Simulation summary

Crystal, Symmetry, Theory, Remark, Bulk modulus [GPa], observed
SnMgTe2, P3m1, SevenNet-l3i5 (machine-learned potential), -, 30, -
SnCdAg2SeS3, Pm, PET-OMAD-S (machine-learned potential), -, 52, -
In7NAs6, R3m, SevenNet-l3i5 (machine-learned potential), -, 52, -
AgLi2PSeS3, Cm, PBEsol, -, 41, -
Cd2SrBr5Cl, Cm, PET-OMAD-S (machine-learned potential), -, 10, -
SnGeSi2O8, Cmm2, PBEsol, -, 246, -
Fe, Fm-3m, LDA, doubtful, 344, "Fe (phase not stated): bulk modulus = 173.1 GPa (293 K, cubic, from single-crystal elastic constants)"
Sb2CrO2Se3, I4/mmm, PBEsol, -, 87, -
YTeH, C2/m, rVV10, -, 10, -
K2LiSb, F-43m, MACE-MPA-0 (machine-learned potential), -, 21, -
ordered W0.5Mo0.5Ru, Cmmm, PET-OMAD-S (machine-learned potential), -, 302, -
Sc2InY3N6, P-3m1, PBEsol, -, 184, -
CuNaKAs, Ama2, PBEsol, -, 27, -
Pd5GeP, P4/mmm, PBEsol, -, 189, -
Ag4Zn2Si2Se5S3, P1, PET-OMAD-S (machine-learned potential), -, 60, -
CoCaNaH6, F-43m, PBEsol, -, 47, -
CaIn3, Pm-3m, MACE-MPA-0 (machine-learned potential), -, 30, -
In3RuMg2, R-3m, PBEsol, -, 80, -
GaIn4LuN6, C2/m, PET-OMAD-S (machine-learned potential), -, 179, -
Mg3Mo2WRh6, Cmmm, SevenNet-l3i5 (machine-learned potential), -, 140, -
GaAl2InP2Sb2, Pm, HSE06, -, 65, -
Al2Cu2Pd2TiTa, P-4m2, PBEsol, -, 174, -
Mg2Cd5STe6, R3m, PET-OMat-S (machine-learned potential), -, 36, -
Cs2CuCl, Cmcm, PBEsol, -, 11, -